First-principles data

When KCaPt6B2 (0001) (space group P6/mmm, no. 191) is calculated with r2SCAN+rVV10, the surface energy is 1.45 J/m2. We ran LDA on CaGa5 (11-22) (space group P6/mmm, no. 191) and found that its surface energy is 0.65 J/m2. When the (11-22) surface of YAlTeO6 (space group P312) is calculated with r2SCAN, the surface energy is 1.49 J/m2. When cubic double perovskite Ba2YMoO6 (110) is calculated with r2SCAN, the surface energy is 1.26 J/m2. We ran r2SCAN on β-Ca2SiO4 (100) (space group P21/c, no. 14) and found that its surface energy is 1.02 J/m2. When perovskite DyGaO3 (120) is calculated with r2SCAN, the surface energy is 1.59 J/m2. We ran r2SCAN on Ti2Be2Ga (001) (space group Cmmm, no. 65) and found that its surface energy is 2.35 J/m2. When the (001) surface of LaAuO3 (space group C2/m) is calculated with r2SCAN, the surface energy is 0.74 J/m2. We ran r2SCAN on GaAl2P3 (33-1) (space group Cc, no. 9) and found that its surface energy is 1.00 J/m2. We ran r2SCAN on Ag2In2GeSe6 (110) (space group Cc, no. 9) and found that its surface energy is 0.24 J/m2. We ran r2SCAN+rVV10 on the (20-21) surface of MgZn2As2 (space group P-3m1) and found that its surface energy is 0.71 J/m2. When Au6InAl2 (111) (space group C2/c, no. 15) is calculated with r2SCAN+rVV10, the surface energy is 1.06 J/m2. We ran r2SCAN on the (001) surface of Ag2HgSiSe2S2 (space group C2) and found that its surface energy is 0.29 J/m2. We ran r2SCAN+rVV10 on Ba3LaS4 (121) (space group P2/c, no. 13) and found that its surface energy is 0.54 J/m2. We ran r2SCAN+U on BaNi2(AsO4)2 (01-15) (space group R-3, no. 148) and found that its surface energy is 0.81 J/m2. When Ta3Pd (110) (space group Pm-3n, no. 223) is calculated with r2SCAN, the surface energy is 2.85 J/m2. We ran r2SCAN on Cu3VSe2S2 (021) (space group Cmm2, no. 35) (remark: may be polar) and found that its surface energy is 0.65 J/m2. We ran r2SCAN on Ba7VW8O32 (-121) (space group P1, no. 1) and found that its surface energy is 0.50 J/m2. When the (001) surface of YPt5As (space group P4/mmm) is calculated with r2SCAN, the surface energy is 1.02 J/m2. When the (01-18) surface of BiScTe3 (space group R3m) is calculated with r2SCAN+rVV10, the surface energy is 0.47 J/m2. When the (131) surface of K3GdBr6 (space group C2) is calculated with r2SCAN+rVV10, the surface energy is 0.24 J/m2. We ran r2SCAN on ZrTi2O6 (110) (space group C2/m, no. 12) (remark: perhaps lowered by a distortion) and found that its surface energy is 0.90 J/m2. We ran r2SCAN on CaMg8Hg3S12 (1-34) (space group P1, no. 1) and found that its surface energy is 0.55 J/m2. When Ag16Zn8ZrSi7Se32 (103) (space group I-4, no. 82) is calculated with r2SCAN, the surface energy is 0.42 J/m2.